Relaxed structures from a DFT study of interstitial Mo in Ga3AlAs4 (P-43m)

They can include metastable forms and reference structures, such as a clean host or a free molecule. Learned potentials proposed many of the starting structures, and made any amorphous part.

A periodic cell (Al6As24Ga18Mo, charge +3, net moment 3 μB), relaxed in DD-RSH-CAM:
49
Lattice="-5.6712 -5.6712 5.6712 -5.6712 5.6712 5.6712 -5.6712 0 -11.3425" pbc="T T T"
As -7.084 1.416 -7.07
Ga -8.665 -2.689 -5.84
Ga -8.532 2.853 -5.699
Al -11.319 5.64 -5.69
Al -5.685 0.02 -5.648
As -9.873 -4.265 -4.26
As -7.089 -1.472 -4.255
As -9.922 1.419 -4.26
As -4.255 1.412 -4.257
As -12.747 -1.41 -4.249
As -12.731 4.264 -4.238
Ga -8.501 0.019 -2.854
Ga -2.784 0.036 -2.851
Ga -11.361 -2.849 -2.843
Ga -11.357 2.808 -2.843
Ga -5.487 -2.686 -2.694
As -9.841 -1.497 -1.505
As -12.792 1.393 -1.366
As -7.083 1.421 -1.441
As -4.145 -1.306 -1.311
As -10.027 4.161 -1.312
Al -11.22 -0.124 -0.14
Ga -8.497 -2.856 0.002
Al -5.691 0.037 0.021
Ga -8.483 2.814 0.007
As -12.746 -1.364 1.403
As -7.106 -1.407 1.39
Mo -12.778 1.431 1.437
As -9.979 1.394 1.417
As -4.256 1.432 1.41
As -7.09 4.26 1.397
Ga -5.708 -2.857 2.796
Ga -2.817 0.036 2.803
Ga -5.686 2.826 2.816
Ga -11.308 -2.818 2.851
Ga -8.524 -0.047 2.861
Ga -14.312 -0.169 2.98
As -4.365 -1.307 4.148
As -12.725 1.411 4.2
As -7.109 1.418 4.227
As -4.278 4.232 4.244
As -7.054 -4.25 4.281
As -9.912 -1.439 4.274
Ga -8.488 -2.845 5.683
Al -11.306 -0.031 5.662
Al -5.713 0.04 5.683
Ga -8.464 2.814 5.701
As -9.927 1.416 7.08
Ga -8.557 -0.048 8.501

A periodic cell (Al6As24Ga18Mo, charge +2, net moment 2 μB), relaxed in DD-RSH-CAM:
49
Lattice="-5.6712 -5.6712 5.6712 -5.6712 5.6712 5.6712 -5.6712 0 -11.3425" pbc="T T T"
As -7.067 -1.388 -9.911
As -7.086 1.426 -7.069
Ga -8.657 -2.69 -5.832
Ga -8.55 2.839 -5.692
Al -5.705 0.015 -5.631
As -9.885 -4.219 -4.249
As -7.104 -1.473 -4.237
As -12.767 -1.4 -4.239
As -9.941 1.422 -4.247
As -4.266 1.421 -4.25
Ga -11.354 -2.818 -2.825
Ga -8.509 0.013 -2.843
Ga -2.796 0.052 -2.84
Ga -11.358 2.838 -2.832
Ga -5.512 -2.688 -2.683
As -9.889 -1.434 -1.454
As -7.071 -4.217 -1.449
As -12.796 1.431 -1.375
As -7.104 1.425 -1.411
As -4.166 -1.292 -1.307
As -10.009 4.214 -1.331
Al -11.31 -0.093 -0.059
Ga -8.521 -2.825 0.005
Al -16.983 0.003 0.008
Al -5.707 0.045 0.041
Ga -8.507 2.841 0.017
As -12.753 -1.438 1.411
As -7.125 -1.391 1.413
Mo -12.799 1.434 1.45
As -9.985 1.433 1.43
As -4.268 1.448 1.421
As -7.096 4.276 1.412
Ga -5.714 -2.834 2.812
Ga -2.821 0.05 2.81
Ga -5.694 2.846 2.836
Ga -11.322 -2.832 2.877
Ga -14.253 -0.161 2.933
Ga -8.549 -0.012 2.861
As -4.363 -1.292 4.168
As -7.123 1.433 4.243
As -7.061 -4.238 4.291
As -9.934 -1.415 4.282
As -4.281 4.256 4.258
Ga -8.504 -2.827 5.686
Al -11.341 0.001 5.662
Al -5.728 0.048 5.696
Ga -8.483 2.834 5.712
As -9.944 1.426 7.091
Ga -8.55 -0.016 8.517

A periodic cell (Al6As24Ga18Mo, charge +1, net moment 1 μB), relaxed in DD-RSH-CAM:
49
Lattice="-5.6712 -5.6712 5.6712 -5.6712 5.6712 5.6712 -5.6712 0 -11.3425" pbc="T T T"
As -7.091 -1.395 -9.917
As -7.084 1.445 -7.085
Ga -8.583 -2.687 -5.758
Ga -8.534 2.849 -5.674
Al -5.691 0.048 -5.646
As -9.89 -4.253 -4.241
As -7.108 -1.36 -4.242
As -9.956 1.441 -4.241
Ga -11.337 -2.818 -2.847
Ga -5.583 -2.693 -2.774
Ga -8.528 0.044 -2.823
Ga -2.818 0.041 -2.837
Ga -11.384 2.84 -2.818
As -9.899 -1.428 -1.447
As -12.789 1.407 -1.382
As -7.102 1.441 -1.397
As -4.207 -1.339 -1.348
As -10.01 4.214 -1.33
Ga -8.496 -2.824 -0.015
Al -11.306 -0.067 -0.044
Al -16.988 -0.004 0.018
Al -5.699 0.034 0.026
Ga -8.512 2.847 0.035
As -9.922 -4.229 1.415
As -12.76 -1.408 1.419
As -7.102 -1.404 1.417
Mo -12.792 1.448 1.447
As -9.954 1.405 1.42
As -4.268 1.437 1.423
As -7.09 4.28 1.421
Ga -5.702 -2.844 2.823
Ga -2.83 0.037 2.83
Ga -5.694 2.84 2.84
Ga -11.336 -2.822 2.859
Ga -14.267 -0.144 2.936
Ga -8.537 -0.018 2.852
As -4.334 -1.337 4.205
As -12.754 1.419 4.221
As -7.068 -4.252 4.289
As -9.933 -1.419 4.277
As -7.117 1.423 4.252
As -4.279 4.251 4.262
Ga -8.505 -2.832 5.684
Al -11.348 -0.001 5.655
Al -5.711 0.038 5.695
Ga -8.501 2.83 5.7
As -7.096 -1.401 7.097
As -9.945 1.414 7.089
Ga -8.541 -0.016 8.522

A periodic cell (Al6As24Ga18Mo), relaxed in DD-RSH-CAM:
49
Lattice="-5.6712 -5.6712 5.6712 -5.6712 5.6712 5.6712 -5.6712 0 -11.3425" pbc="T T T"
Ga -8.485 0.013 -8.517
As -7.08 1.426 -7.084
Ga -8.583 -2.775 -5.742
Al -11.355 0.01 -5.652
Al -5.674 0.01 -5.667
Ga -8.511 2.844 -5.67
As -9.951 -4.269 -4.26
As -7.077 -1.396 -4.267
As -9.93 1.419 -4.253
As -12.747 4.255 -4.262
Ga -8.497 -0.003 -2.85
Ga -2.82 0.015 -2.863
Ga -11.338 -2.836 -2.845
Ga -5.598 -2.768 -2.769
Ga -11.352 2.824 -2.831
As -9.895 -1.44 -1.452
As -4.207 -1.373 -1.379
As -12.755 1.394 -1.413
As -7.087 1.42 -1.42
As -9.958 4.223 -1.379
Al -11.29 -0.044 -0.059
Ga -8.499 -2.842 -0.016
Al -16.998 -0.012 -0.01
Al -5.688 0.008 0.004
Ga -8.502 2.827 0.007
As -9.926 -4.246 1.406
As -12.734 -1.405 1.392
As -7.095 -1.413 1.413
Mo -12.775 1.433 1.432
As -9.929 1.393 1.396
As -4.257 1.41 1.41
As -7.075 4.251 1.408
Ga -11.34 -2.826 2.835
Ga -5.687 -2.848 2.815
Ga -8.527 -0.01 2.839
Ga -5.677 2.822 2.834
Ga -14.238 -0.066 2.901
As -4.298 -1.371 4.214
As -7.077 -4.265 4.256
As -9.925 -1.427 4.259
As -12.736 1.409 4.274
As -7.092 1.403 4.255
As -4.261 4.241 4.252
Ga -8.499 -2.845 5.669
Al -11.331 -0.013 5.659
Ga -8.492 2.817 5.689
As -7.093 -1.416 7.089
As -9.93 1.402 7.085
Ga -8.521 -0.012 8.518

A periodic cell (Al6As24Ga18Mo, charge -1, net moment 1 μB), relaxed in DD-RSH-CAM:
49
Lattice="-5.6712 -5.6712 5.6712 -5.6712 5.6712 5.6712 -5.6712 0 -11.3425" pbc="T T T"
Ga -8.487 0.008 -8.518
As -7.077 1.423 -7.085
As -9.929 4.248 -7.076
Ga -8.593 -2.786 -5.746
Al -5.677 0.005 -5.67
Ga -8.513 2.833 -5.67
As -9.954 -4.28 -4.266
As -7.074 -1.409 -4.261
As -9.937 1.417 -4.251
As -4.264 1.42 -4.267
As -12.761 -1.415 -4.248
As -12.734 4.256 -4.249
Ga -2.814 0.017 -2.862
Ga -11.332 -2.845 -2.845
Ga -5.578 -2.778 -2.761
Ga -8.497 0 -2.848
Ga -11.358 2.805 -2.814
As -9.887 -1.45 -1.453
As -4.198 -1.356 -1.376
As -12.767 1.376 -1.408
As -7.086 1.418 -1.417
As -9.962 4.215 -1.383
Al -11.283 -0.041 -0.066
Ga -8.5 -2.858 -0.023
Al -5.675 0.009 0.007
Ga -8.506 2.82 0.004
As -12.737 -1.403 1.385
As -7.1 -1.409 1.396
Mo -12.772 1.425 1.432
As -9.928 1.387 1.398
As -4.253 1.415 1.415
As -7.08 4.251 1.403
Ga -11.343 -2.828 2.832
Ga -5.689 -2.822 2.813
Ga -8.522 -0.023 2.843
Ga -5.668 2.848 2.836
Ga -14.245 -0.053 2.91
As -4.302 -1.358 4.219
As -7.096 1.413 4.242
As -7.078 -4.252 4.253
As -9.935 -1.424 4.256
As -12.72 1.407 4.275
Ga -8.505 -2.824 5.668
Al -11.321 -0.02 5.668
Al -5.697 0.013 5.683
Ga -8.484 2.844 5.687
Al -5.671 5.655 5.651
As -9.929 1.417 7.082
Ga -8.532 -0.019 8.512

A periodic cell (Al6As24Ga18Mo, charge +4, net moment 2 μB), relaxed in DD-RSH-CAM with forces of up to 0.10 eV/Å left:
49
Lattice="-5.6712 -5.6712 5.6712 -5.6712 5.6712 5.6712 -5.6712 0 -11.3425" pbc="T T T"
Ga -8.442 0.056 -8.534
As -7.073 1.431 -7.06
Ga -8.634 -2.664 -5.856
Ga -8.531 2.86 -5.698
Al -5.678 0.02 -5.646
As -9.874 -4.241 -4.288
As -7.092 -1.46 -4.26
As -9.918 1.426 -4.26
As -4.26 1.413 -4.252
As -12.744 -1.412 -4.241
As -12.726 4.271 -4.244
Ga -8.51 0.014 -2.855
Ga -2.793 0.039 -2.851
Ga -11.339 -2.85 -2.844
Ga -11.351 2.811 -2.845
Ga -5.496 -2.692 -2.694
As -9.847 -1.491 -1.495
As -12.805 1.399 -1.379
As -7.088 1.415 -1.448
As -4.149 -1.307 -1.319
As -10.026 4.157 -1.311
Al -11.223 -0.121 -0.14
Ga -8.512 -2.867 -0.003
Al -16.965 -0.025 -0.028
Al -5.693 0.034 0.002
Ga -8.489 2.795 0.004
As -12.753 -1.365 1.403
As -7.115 -1.413 1.377
Mo -12.785 1.421 1.437
As -9.986 1.376 1.434
As -4.272 1.433 1.412
As -7.111 4.244 1.403
Ga -11.316 -2.816 2.845
Ga -5.689 -2.848 2.794
Ga -5.694 2.818 2.829
Ga -8.525 -0.07 2.869
Ga -14.302 -0.165 2.998
As -4.371 -1.276 4.133
As -12.716 1.407 4.215
As -7.13 1.411 4.236
As -4.288 4.22 4.235
As -7.051 -4.249 4.266
As -9.924 -1.462 4.296
Ga -8.454 -2.848 5.681
Al -11.312 -0.042 5.677
Al -5.703 0.051 5.694
Ga -8.48 2.821 5.701
As -9.929 1.414 7.084
Ga -8.559 -0.052 8.508

A periodic cell (Al6As24Ga18Mo, charge -2, net moment 2 μB), relaxed in DD-RSH-CAM with forces of up to 0.10 eV/Å left:
49
Lattice="-5.6712 -5.6712 5.6712 -5.6712 5.6712 5.6712 -5.6712 0 -11.3425" pbc="T T T"
As -7.121 1.391 -7.056
As -9.802 -1.455 -7.047
Al -5.657 0.008 -5.674
Ga -8.326 -2.885 -5.6
Al -11.286 -0.08 -5.647
Ga -8.508 2.762 -5.612
As -10.311 -3.93 -4.415
As -4.232 1.397 -4.265
As -12.739 -1.461 -4.239
As -7.045 -1.34 -4.197
As -9.982 1.417 -4.214
Ga -2.824 -0.021 -2.872
Ga -5.666 -2.83 -2.818
Ga -8.55 0.011 -2.802
Ga -5.602 2.776 -2.766
Ga -11.315 2.951 -2.822
Ga -11.36 -2.766 -2.631
As -12.593 1.266 -1.642
As -7.07 -4.227 -1.366
As -15.574 -1.421 -1.414
As -4.234 -1.409 -1.415
As -7.09 1.393 -1.381
As -9.847 4.36 -1.446
As -9.926 -1.337 -1.274
Ga -8.479 -2.812 0.041
Al -5.653 -0.009 0.012
Ga -8.501 2.874 -0.019
Al -11.44 0.027 0.134
Mo -14.125 0.25 0.228
As -9.911 1.447 1.419
As -4.211 1.406 1.377
As -7.051 4.246 1.41
As -12.724 -1.594 1.498
As -7.051 -1.398 1.455
Ga -14.19 0.226 2.74
Ga -8.481 0.039 2.839
Ga -2.821 -0.019 2.814
Ga -5.636 2.797 2.829
Ga -5.622 -2.801 2.883
As -7.078 -4.278 4.185
As -9.877 -1.399 4.271
As -7.03 1.383 4.296
Al -5.665 -5.637 5.643
Ga -8.437 -2.855 5.648
Al -11.33 0 5.662
Ga -8.475 2.833 5.664
As -7.064 4.276 7.039
As -9.953 1.451 7.061
Ga -8.525 -0.01 8.402

A periodic cell (Al6As24Ga18Mo, charge -4, net moment 2 μB), relaxed in DD-RSH-CAM:
49
Lattice="-5.6712 -5.6712 5.6712 -5.6712 5.6712 5.6712 -5.6712 0 -11.3425" pbc="T T T"
As -7.033 1.433 -7.13
Ga -8.612 -2.807 -5.736
Al -5.649 -0.066 -5.719
Ga -8.468 2.849 -5.71
As -7.211 -1.306 -4.357
As -9.88 -4.298 -4.273
As -9.98 1.492 -4.318
As -4.351 1.266 -4.133
Ga -11.317 -2.822 -2.943
Ga -8.53 0.147 -2.876
Ga -2.777 -0.035 -2.755
Ga -11.365 2.873 -2.819
Mo -8.281 -3.156 -2.613
As -4.307 -1.462 -1.526
As -9.986 -1.286 -1.529
As -9.882 4.28 -1.49
As -12.756 1.427 -1.381
As -7.072 1.456 -1.397
As -6.43 -3.478 -0.664
Ga -8.838 -3.192 -0.155
Al -11.372 -0.057 0.035
Al -5.725 -0.108 -0.033
Al -16.981 0.014 0.008
Ga -8.568 2.841 -0.014
As -7.247 -1.464 1.339
As -12.83 -1.401 1.435
As -1.446 -1.391 1.393
As -9.851 1.302 1.375
As -4.292 1.393 1.356
As -7.108 4.201 1.437
Ga -11.456 2.598 2.626
Ga -5.69 -2.794 2.698
Ga -11.372 -2.806 2.799
Ga -2.831 0.053 2.806
Ga -5.673 2.811 2.834
Ga -8.43 -0.019 2.881
Ga -13.469 0.034 3.52
As -7.007 -4.222 4.237
As -9.915 -1.438 4.236
As -4.311 -1.359 4.174
As -7.121 1.48 4.312
Al -11.624 -0.134 5.41
Ga -8.505 -2.852 5.629
Al -5.702 0.022 5.65
Ga -8.628 2.857 5.702
As -9.998 1.312 7.036
As -7.13 -1.385 7.06
Ga -8.52 0.078 8.501
As -9.912 -1.403 9.897

A periodic cell (Al6As24Ga18Mo, charge +6), relaxed in DD-RSH-CAM:
49
Lattice="-5.6712 -5.6712 5.6712 -5.6712 5.6712 5.6712 -5.6712 0 -11.3425" pbc="T T T"
As -7.053 1.351 -7.124
Ga -8.509 -2.616 -5.671
Ga -8.503 2.637 -5.676
Al -5.673 0.017 -5.632
As -9.892 -4.29 -4.269
As -7.036 -1.412 -4.216
As -9.953 1.351 -4.223
Ga -11.174 3.032 -3.018
Ga -8.449 0.013 -2.836
Ga -2.864 -0.022 -2.821
Ga -11.495 -2.645 -2.668
Ga -5.453 2.656 -2.65
As -15.569 -1.399 -1.383
As -9.825 -1.438 -1.431
As -4.276 -1.401 -1.419
As -12.789 1.394 -1.401
As -7.1 1.425 -1.403
As -9.955 4.228 -1.336
Ga -8.449 -2.842 0.041
Mo -14.172 0.018 -0.006
Al -11.141 -0.005 0.001
Al -5.672 -0.008 -0.004
Al -0.2 -0.006 -0.006
Ga -8.477 2.817 0.027
As -9.894 -4.26 1.377
As -12.792 -1.395 1.387
As -7.062 -1.401 1.414
As -1.513 -1.442 1.43
As -4.234 1.419 1.394
As -7.104 4.303 1.411
As -9.897 1.433 1.453
Ga -5.875 2.655 2.642
Ga -5.701 -2.836 2.818
Ga -8.469 -0.019 2.82
Ga -2.888 0.011 2.834
Ga -11.307 2.834 2.846
Ga -14.154 -0.009 3.057
As -7.108 -4.237 4.213
As -4.305 -1.41 4.214
As -9.903 -1.366 4.258
As -12.695 1.447 4.281
As -7.109 1.418 4.291
Ga -8.529 -2.855 5.636
Al -5.668 0.018 5.629
Ga -8.559 2.83 5.624
Al -11.341 -0.029 5.669
As -7.059 -1.441 7.004
As -9.983 1.445 7.057
Ga -8.527 -0.01 8.286

A periodic cell (Al6As24Ga18Mo, charge -3, net moment 1 μB), relaxed in DD-RSH-CAM:
49
Lattice="-5.6712 -5.6712 5.6712 -5.6712 5.6712 5.6712 -5.6712 0 -11.3425" pbc="T T T"
Ga -8.482 0.004 -8.506
As -9.77 -1.467 -7.05
As -7.178 1.443 -6.98
Al -11.252 -0.087 -5.661
Al -5.682 0.029 -5.659
Ga -8.235 -2.912 -5.627
Ga -8.546 2.945 -5.565
As -10.296 -3.779 -4.522
As -12.685 -1.478 -4.254
As -7.036 -1.341 -4.184
As -9.965 1.444 -4.237
Ga -2.791 -0.007 -2.86
Ga -5.682 -2.843 -2.799
Ga -8.569 0.005 -2.817
Ga -5.601 2.735 -2.752
Ga -11.344 2.918 -2.813
Ga -11.344 -2.828 -2.613
As -12.648 1.234 -1.654
As -7.13 -4.256 -1.401
As -4.233 -1.399 -1.427
As -7.107 1.374 -1.365
As -9.895 4.335 -1.414
As -9.937 -1.333 -1.276
Ga -8.472 -2.8 0.039
Al -5.65 -0.014 0.024
Ga -8.513 2.873 -0.002
Al -16.881 -0.019 0.059
Al -11.466 0.025 0.13
Mo -14.2 0.206 0.231
As -9.883 -4.279 1.41
As -9.932 1.445 1.422
As -4.195 1.409 1.367
As -7.044 4.241 1.405
As -7.039 -1.408 1.479
As -12.65 -1.535 1.558
Ga -14.29 0.171 2.708
Ga -8.496 0.035 2.844
Ga -5.632 2.778 2.825
Ga -5.614 -2.829 2.916
As -7.023 -4.338 4.246
As -9.877 -1.417 4.279
As -7.034 1.379 4.301
Ga -8.398 -2.86 5.637
Al -11.353 0.008 5.634
Ga -8.477 2.856 5.657
As -9.971 1.469 7.02
As -7.062 4.281 7.055
Ga -8.537 -0.032 8.297
As -9.907 -1.37 9.809

A periodic cell (Al6As24Ga18Mo, charge +5, net moment 1 μB), relaxed in DD-RSH-CAM:
49
Lattice="-5.6712 -5.6712 5.6712 -5.6712 5.6712 5.6712 -5.6712 0 -11.3425" pbc="T T T"
As -7.058 1.363 -7.115
Ga -8.503 -2.649 -5.681
Ga -8.5 2.671 -5.67
Al -5.671 0.01 -5.64
As -9.924 -4.276 -4.258
As -7.039 -1.418 -4.226
As -9.951 1.363 -4.233
Ga -11.202 3.005 -2.989
Ga -8.453 0.009 -2.844
Ga -2.861 -0.022 -2.823
Ga -11.468 -2.669 -2.689
Ga -5.487 2.685 -2.688
As -15.604 -1.401 -1.394
As -9.829 -1.432 -1.431
As -4.274 -1.406 -1.418
As -12.747 1.404 -1.414
As -7.095 1.42 -1.41
As -9.943 4.235 -1.35
Ga -8.456 -2.844 0.031
Mo -14.18 0.014 -0.008
Al -11.158 0.007 -0.008
Al -5.673 -0.01 -0.005
Al -0.187 0.008 0.007
Ga -8.475 2.818 0.021
As -9.897 -4.265 1.379
As -12.751 -1.4 1.396
As -7.065 -1.407 1.413
As -1.508 -1.437 1.431
As -9.888 1.428 1.446
As -4.239 1.412 1.397
As -7.098 4.295 1.412
Ga -5.841 2.68 2.676
Ga -5.704 -2.842 2.822
Ga -8.473 -0.02 2.82
Ga -2.885 0.008 2.841
Ga -11.305 2.826 2.841
Ga -14.149 -0.008 3.022
As -7.119 -4.241 4.221
As -4.304 -1.413 4.224
As -9.91 -1.373 4.258
As -12.703 1.439 4.277
As -7.107 1.413 4.288
Ga -8.534 -2.852 5.642
Al -5.673 0.011 5.64
Ga -8.553 2.829 5.633
Al -11.341 -0.023 5.67
As -7.071 -1.437 7.021
As -9.976 1.44 7.061
Ga -8.519 0.008 8.32
